First-principles data

single Pd atom on free-standing ML 1H-MoS2 with a pair of nearest-neighbour vacant S columns by rev-vdW-DF2 on r²SCAN+rVV10 geometries (remark: the same calculation in r2SCAN+rVV10 missed its lab check) -> binding strength at the deepest site, measured from the isolated atom (positive if bound) 4.05 eV, transition-state energy relative to the isolated atom, for passage through the sheet -1.53 eV, ΔE at the most stable site, relative to an adatom on the defect-free sheet -1.70 eV, energy at the through-sheet saddle point with respect to an adatom on the defect-free sheet 0.81 eV
diamond (C), N_C–Si_C pair, charge -1, atom: C with 3 C at 1.52 to 1.53 Å and 1 Si at 1.81 Å, 1.8 Å from the defect by HSE06 ΔSCF on r²SCAN geometries (remark: such values missed their lab check) -> C 1s core-electron binding energy shift (ΔCEBE) relative to the pristine lattice -2.27 eV
neutral Be atom interacting with a neutral Br atom in vacuum, most stable electronic state found, plus sign indicates excess positive charge on the Br side by scalar-relativistic r²SCAN -> dipole moment at R = 1.4 Å 1.26 D, dipole moment at R = 1.5 Å 1.00 D, dipole moment at R = 1.6 Å 0.69 D
clean GaN (11-20), reaction SiH4(g) → SiH3* + H* (dissociative adsorption; SiH3 goes to the N atom and H to the Ga atom) at two bonded surface atoms (bare Ga and bare N), slab model with a 1.14 nm² lateral cell by r²SCAN+rVV10 -> zero-point vibrational contribution to the activation energy out of the adsorbed precursor state -0.02 eV, ZPE(TS) − ZPE(separated reactants) 0.03 eV, zero-point correction to E_ads before reaction 0.05 eV, zero-point correction to ΔE_rxn, from the separated reactants to the product 0.06 eV
glassy InGaZnO4, In atom (bonded to 5 O; 3.35 Å from the defect) at interstitial H (charge -1; as a hydroxyl; nearest metals Ga at 2.7 Å, In at 2.8 Å, In at 2.8 Å, Zn at 2.9 Å and In at 2.9 Å) by LAK on r²SCAN geometries (remark: such values missed their lab check, which had only other elements; a learned potential made the glass; it may ionize in a larger cell; metals trap two of the electrons, and in HSE06 such forms are almost never as stable as charge +1) -> ¹¹⁵In quadrupolar coupling constant C_Q -237 MHz
m-ZrO2, Au_Zr defect, lowest-energy configuration for each charge state by DD-r²SCAN (remark: not checked against measurements) -> lowest eigenvalue of the elastic dipole tensor in charge state -1, with the Fermi level at the VBM (positive for lattice expansion) 0.3 eV, intermediate principal double-force moment of the defect (elastic dipole, positive = expansive), charge -1, Fermi level at the top of the valence band 5.1 eV, highest elastic dipole principal value for the defect with charge -1, Fermi level at the top of the valence band (expansion positive) 11.5 eV
a-InGaZnO (In:Ga:Zn = 2:1:1), O atom (neighbours Ga at 1.85 Å (which has 4 O), In at 2.14 Å (5 O), In at 2.16 Å (4 O), In at 2.62 Å (6 O); 2.67 Å from the defect) at interstitial H (charge -1; as H on metal; nearest metals In at 1.9 Å, In at 1.9 Å, In at 2.9 Å, Zn at 3.3 Å and Ga at 3.4 Å) by r2SCAN (remark: such values missed their lab check; a learned potential made the glass; usually not the lowest form at this charge) -> oxygen-17 quadrupolar coupling C_Q 3.99 MHz, asymmetry ηQ of the quadrupole coupling tensor 0.49
α-quartz SiO2, Pt_Si defect, total magnetic moment 1 μB for q = -3 and 0 μB for q = -4 by HSE06 (remark: one charge is never the lowest (negative U); an unsure charge correction) -> trap level Et − Ev (4-/3-) 7.16 eV, trap depth Ec − Et (4-/3-) 0.66 eV
w-GaN:Y with Y at 8.33% of cation sites, (0001) film, 0% biaxial strain, one Ga44Y4N48 SQS by r2SCAN (remark: not checked against measurements) -> stiffened longitudinal acoustic velocity along c 7.55 km s⁻¹
the reaction BF2* → BF* + F* on Mo(111) by harmonic transition-state theory on r²SCAN+rVV10//rev-vdW-DF2 (remark: the same calculation in rev-vdW-DF2 missed its lab check on barriers) -> log₁₀ of the forward rate constant kf (s⁻¹) at 200 °C 8.5, log₁₀ of the forward rate constant kf (s⁻¹) at 300 °C 9.3, log₁₀ of the forward rate constant kf (s⁻¹) at 400 °C 9.9, log10 of the reverse reaction rate per site in s⁻¹ at unit coverages and 300 °C 5.2
N at the Σ13 (510)[001] symmetric tilt grain boundary in fcc Cu, most stable interstitial site, one solute atom per 0.98 nm² by r2SCAN (remark: this method missed its lab check) -> solute trapping energy relative to an interstitial site in bulk Cu, negative if trapped -1.08 eV
gas-phase protolysis Rh(cod)Cp + HI → Rh(cod)I + CpH, cod: 1,5-cyclooctadiene by ωB97M-V//ωB97X-D3(BJ) (remark: this method missed its lab check on transition metals' reaction enthalpies) -> ΔH of reaction at 298 K 56.3 kJ/mol, ΔGr at 1 bar and 100 °C 41.6 kJ/mol, ΔGr at 1 bar and 200 °C 37.9 kJ/mol, ΔGr at 1 bar and 300 °C 34.4 kJ/mol, ΔGr at 1 bar and 400 °C 31.1 kJ/mol
cyclo-[CCCHCHCHCH] on Si-terminated Mo3Si(110) by rev-vdW-DF2 -> net atoms-in-molecules (AIM) charge of the adsorbate -1.11 e, work function change upon adsorption at one adsorbate per 1.35 nm² -0.38 eV, highest harmonic wavenumber of the adsorbate 3097 1/cm
Y/Nb co-doped orthorhombic Pbcn HfO2 with 6.25% Y and 6.25% Nb on the cation sites, cell and ions relaxed to zero stress, single Hf28Y2Nb2O64 SQS cell by r2SCAN (remark: not checked against measurements) -> total energy difference with respect to the polar Pca2_1 polymorph 18.8 meV per formula unit
gas-phase dissociative ionization e⁻ + i-C3F7CN → CF3CF(CF2)CN⁺ + F + 2 e⁻, parent molecule: heptafluoroisobutyronitrile by ωB97M-V//ωB97X-D3(BJ) -> thermochemical reaction threshold ΔE(0 K) 14.44 eV
neutral Be atom interacting with a neutral Sr atom in vacuum, lowest electronic state found, relative to the separated-atom limit by scalar-relativistic ωB97M-V (remark: not checked against measurements) -> interatomic potential at 0.35 Å 961.5 eV, interatomic potential at 0.4 Å 692.4 eV, interatomic potential at 0.45 Å 506.9 eV, interatomic potential at 0.5 Å 378.8 eV, interatomic potential at 0.6 Å 225.8 eV, interatomic potential at 0.7 Å 144.1 eV
gas-phase reaction SeH(OEt) → SeH + OEt by a collision-limit estimate on PBE0-D3(BJ) (remark: not checked against measurements) -> upper bound on log10(k∞/s⁻¹) at 200 °C -4.2, upper bound on log10(k∞/s⁻¹) at 300 °C -0.3, upper bound on log10(k∞/s⁻¹) at 400 °C 2.4
gas-phase reaction e + SiH2Br → SiH2 + Br⁺ + 2e by ωB97M-V//ωB97X-D3(BJ) (remark: not checked against measurements) -> thermochemical reaction threshold ΔE(0 K) 14.55 eV
Si dangling bond back-bonded to three O atoms near the Si(001)/SiO2 interface, model 2, 2.6 Å into the amorphous SiO2 from interface 1, total charge 0, reaction: Si-H + H′2 → Si-H′ + HH′ by r²SCAN+rVV10 (remark: one path at one site in one model; the same calculation in HSE06 missed its lab check) -> forward activation energy 2.73 eV, back-reaction barrier, Eb,rev 2.71 eV, energy difference between final and initial states, E_f − Ei 0.02 eV
glassy Ga2O3, Ga atom (bonded to 4 O; to 5 O without the defect; 2.95 Å from the defect) at an O vacancy (charge 0; the missing O was bonded to 3 Ga; nearest metals Ga at 1.3 Å, Ga at 1.7 Å, Ga at 3.0 Å, Ga at 3.2 Å and Ga at 3.3 Å) by HSE06 on r²SCAN geometries (remark: such values missed their lab check; a learned potential made the glass; includes a lasting rearrangement of the glass) -> ⁷¹Ga QCC (C_Q) 19.7 MHz
ordered Hf0.5Zr0.5O2 in P-1, no. 2, P_i defect, ordered phase of the alloy by DD-RSH-CAM (remark: a lower state may be missing; this method missed its lab check) -> q_max (stable charge states) 5 e, q_min (lowest stable charge state) -3 e
gas-phase ligand exchange ZnCl2 + SiH3N(CH3)2 → Zn(N(CH3)2)Cl + SiH3Cl by collision-limit rate theory on CCSD(T)//ωB97X-D3(BJ) (remark: not checked against measurements; no saddle was found, and the real rate may be far lower) -> upper-bound log₁₀[k∞(100 °C)/(cm³ molec⁻¹ s⁻¹)] -18.8, upper-bound log₁₀[k∞(200 °C)/(cm³ molec⁻¹ s⁻¹)] -16.7, upper-bound log₁₀[k∞(300 °C)/(cm³ molec⁻¹ s⁻¹)] -15.4, upper-bound log₁₀[k∞(400 °C)/(cm³ molec⁻¹ s⁻¹)] -14.5
a-InGaZnO (In:Ga:Zn = 5:1:3), O atom (neighbours Ga at 1.82 Å (which has 3 O), In at 2.08 Å (5 O), In at 2.19 Å (6 O); 2.92 Å from the defect) at an O vacancy (charge +1; the missing O was bonded to 1 In, 1 Ga and 1 Zn; nearest metals Ga at 1.6 Å, Zn at 1.7 Å, In at 2.3 Å, Zn at 3.4 Å and In at 3.5 Å) by LAK on r²SCAN geometries (remark: not checked against measurements; a learned potential made the glass; it may ionize in a larger cell; this form is never the stable one in HSE06) -> ¹⁷O Fermi contact term -56.1 MHz, principal ¹⁷O hyperfine coupling constant of smallest magnitude -44.4 MHz, intermediate-magnitude ¹⁷O A-tensor principal component -44.8 MHz, largest-magnitude principal component of the oxygen-17 hyperfine interaction -79.2 MHz
a-InGaZnO (In:Ga:Zn = 3:1:2), H atom (neighbours Zn at 1.68 Å (which has 3 O), Zn at 1.79 Å (4 O); nearest O at 2.58 and 2.59 Å) at interstitial H (charge 0; as H on metal; nearest metals Zn at 1.7 Å, Zn at 1.8 Å, Zn at 3.0 Å, In at 3.6 Å and In at 3.7 Å) by LAK on r²SCAN geometries (remark: a learned potential made the glass; the structure isn't a minimum in HSE06; this form is never the stable one in HSE06) -> ¹H isotropic hyperfine coupling constant 312 MHz, smallest-magnitude principal value of the ¹H hyperfine tensor 310 MHz, principal ¹H hyperfine coupling constant of intermediate magnitude 312 MHz, strongest principal hyperfine coupling to the hydrogen-1 nucleus 315 MHz